When InNaSe2(10-14) surface (R-3m, #166) is calculated with r²SCAN, the ionization potential is 5.42 eV.